{"compound": "a-InGaZnO4 (low density, 5.24 g/cc)", "system": "O atom (bonded to 1 In, 1 Ga and 1 Zn; 2.68 Å from the defect) at interstitial H (charge -1; as a hydroxyl; nearest metals Zn at 2.4 Å, In at 2.7 Å, Zn at 2.8 Å, In at 2.9 Å and In at 2.9 Å)", "method": "LAK on r2SCAN geometries", "remark": "such values missed their lab check; a learned potential made the glass; it may ionize in a larger cell; metals trap two of the electrons, and in HSE06 such forms are almost never as stable as charge +1", "¹⁷O quadrupole coupling constant (C_Q) [MHz]": 4.51}
{"compound": "a-InGaZnO (In:Ga:Zn = 10:1:1)", "system": "O atom (bonded to 3 In and 1 Ga; 2.68 Å from the defect) at interstitial H (charge -1; as H on metal; nearest metals In at 1.8 Å, In at 2.0 Å, Ga at 3.2 Å, In at 3.3 Å and Zn at 3.5 Å)", "method": "HSE06 on r2SCAN geometries", "remark": "such values missed their lab check; a learned potential made the glass; usually not the lowest form at this charge", "¹⁷O quadrupole coupling constant (C_Q) [MHz]": 3.09}